Simulation summary

With ωB97M-V//ωB97X-D3(BJ), we obtain for the reaction Bi(OH)$_2$(g) + e⁻ → Bi(OH)(g) + OH⁻(g) (remark: not checked against measurements) a thermodynamic threshold energy at 0 K of 1.02 eV.
Calculations on the reaction Hf(OtBu)4 → Hf(OtBu)3* + OtBu* (Hf(OtBu)4 = tetrakis(tert-butoxo)hafnium) at a full inhibitor layer of acetic acid (bound by AcOH → C2H3O2* + ½ H2; 7.6 per nm²) on clean Ru(0001) (in-plane cell area 1.57 nm², pressure of the gas 10 Pa) with transition-state theory on optB88-vdW//r2SCAN+rVV10 (remark: not checked against measurements; a surface atom is drawn up, over an unknown barrier; from a constrained structure, not a true saddle; the final products' energy is unknown; the inhibitors move aside, over an unknown barrier; with estimated vibrations) yield a log₁₀ of the net reaction rate per surface site (s⁻¹) at 150 °C, side reactions ignored of -79.4, a log₁₀ of the net reaction rate per surface site (s⁻¹) at 250 °C, side reactions ignored of -65.3 and a log₁₀ of the net reaction rate per surface site (s⁻¹) at 350 °C, side reactions ignored of -55.6.
Calculations on the reaction MoHCl4* + H* → MoCl4* + H2* on Mo(110) with RPBE//rev-vdW-DF2 (remark: this method puts whole depositions too far uphill) yield a reaction energy relative to isolated adsorbed species, without coadsorbate interactions of -0.27 eV.
Calculations on the band of the Hf-O stretch of O bonded to Hf and Si (mixed with the skeletal bend at Si bonded to three C and O; one mode per cell) at the reacting site after the step O-H* + SiMe3Cl → O-SiMe3* + HCl on hydroxylated monoclinic HfO$_2$($\bar{1}$11) slab carrying 2.3 bridging and 2.3 terminal OH groups per square nanometer (computational cell 1.3 nm² in area) with DFT (PBEsol) (remark: the product may have lower forms) yield an avg. bond length (stretching bonds) of 2.013 Å.
With r2SCAN meta-GGA, we obtain for an O atom (bonded to 3 In and 1 Ga; 2.70 Å from the defect) at interstitial H (charge -1; as a hydroxyl; nearest metals Ga at 2.4 Å, Zn at 2.6 Å, In at 2.7 Å, Ga at 2.8 Å and In at 2.9 Å) in a-In–Ga–Zn–O with cation ratio In:Ga:Zn = 3:2:1 (remark: not checked against measurements; a learned potential made the glass; it may ionize in a larger cell; metals trap two of the electrons, and in HSE06 such forms are almost never as stable as charge +1; without the cell's charged background, about 0.2 eV higher per unit of positive charge; with the core hole its sign may differ) an O 1s XPS binding energy shift (initial-state approximation) referenced to the mean of all O sites in the defect-free film of 0.12 eV and an initial-state O 1s core-level binding energy shift relative to the same atom in the defect-free structure of 0.27 eV.
Calculations on the band of the symmetric C-H stretch of CH3 bonded to C (3 modes per cell) at the reacting site after the step O-H* + Hf(NEtMe)4 → O-Hf(NEtMe)3* + HNEtMe on Si(100)-(2×1):H,OH (one of each per dimer, OH at the same end of every dimer in a row) (computational cell 1.2 nm² in area) with rev-vdW-DF2 (remark: the product may have lower forms) yield an avg. bond length (stretching bonds) of 1.102 Å.
With PBEsol ΔSCF on r2SCAN geometries, we obtain for a defect pair of a vacancy on the zinc sublattice and hafnium incorporated on the indium sublattice in InGaZnO$_4$ in P2/m, no. 10 (Ga and Zn ordered in rows, charge -1, on the In site with 6 O at 2.17 to 2.23 Å, atom: O with 1 Hf at 1.99 Å and 2 In at 2.10 to 2.11 Å, 2.0 Å from the defect) (remark: such values missed their lab check) an O 1s core-level shift relative to the same site in the perfect crystal of -0.85 eV and an O 1s core-level binding energy shift relative to the average over O sites in the perfect crystal of -1.09 eV.
Calculations on an isolated neutral Fe–Os atom pair (lowest-lying state found, measured from the free-atom dissociation limit) with scalar-relativistic r2SCAN (remark: not checked against measurements; lacks spin-orbit coupling, which matters here) yield an interaction energy ΔE$_{int}$ at 1 Å of 131.6 eV, an interaction energy ΔE$_{int}$ at 1.1 Å of 76.83 eV, an interaction energy ΔE$_{int}$ at 1.2 Å of 43.77 eV, an interaction energy ΔE$_{int}$ at 1.3 Å of 24.14 eV, an interaction energy ΔE$_{int}$ at 1.4 Å of 12.67 eV and an interaction energy ΔE$_{int}$ at 1.5 Å of 6.092 eV.
With RPBE//rev-vdW-DF2, we obtain for the conversion of adsorbed CHCHCHCCHC and adsorbed oxygen into adsorbed CCHCHCCHC and adsorbed OH on Rh(111) a transition-state energy relative to the separately adsorbed reactants of 1.38 eV.
With r2SCAN+rVV10, we obtain for an S vacancy near the interface of amorphous HfO2 on monolayer WS2 (1.5 Å into the monolayer WS2 from interface 1, total charge +1, reaction: H in the S vacancy → the vacancy + H on a nearby anion) (remark: one path at one site in one model; only H's modes are counted; not checked against measurements) a ZPE correction to E$_a$,fwd with ordinary hydrogen (protium) of -0.007 eV, a zero-point energy correction to the forward activation energy, with deuterium of -0.005 eV, a ΔE$_{ZPE}$,rev (H) of -0.126 eV, a ZPE correction to the reverse activation energy (D) of -0.089 eV, a ΔZPE of reaction for H of 0.119 eV and a ΔE$_{ZPE}$ (reaction, D) of 0.084 eV.
With r2SCAN+rVV10, we obtain for the reaction N-H* + GaMe3 → N-GaMe2* + CH4 (first ligand exchange) on (NH$_2$ + H)/AlN(10$\bar{1}$0) at a coverage of one NH$_2$ on each surface Al and one H on each surface N (simulation box cross-sectional area: 0.93 nm2) a vacuum-referenced highest occupied level of the reacted slab once any volatile product has desorbed of -5.38 eV, a lowest unoccupied eigenvalue of the final-state slab (E$_{vac}$ = 0, any gas-phase product removed) of -1.27 eV and an outward dipole of the supercell after the reaction and removal of any gaseous by-product, minus that of the pre-reaction surface of -0.05 e Å.
With transition-state theory on r2SCAN+rVV10, we obtain for the reaction O-H* + MoCl5 → O-MoCl4* + HCl at a full inhibitor layer of bis(dimethylamino)dimethylsilane (bound by SiMe2(NMe2)2 + H* → SiC4H12N* + C2H7N; 2.1 per nm²), less one molecule per cell, on a-SiO$_2$ (4.1 OH/nm²) (in-plane cell area 1.45 nm², pressure of the gas 10 Pa) (remark: not checked against measurements; one patch of a glass that a learned potential made; the reference layer relaxed to a lower form; the slab has a lower form; with estimated vibrations) a log₁₀ of the net reaction rate per surface site (s⁻¹) at 250 °C, side reactions ignored of -0.7, a log₁₀ of the net reaction rate per surface site (s⁻¹) at 400 °C, side reactions ignored of -0.7 and a log₁₀ of the net reaction rate per surface site (s⁻¹) at 550 °C, side reactions ignored of -0.6.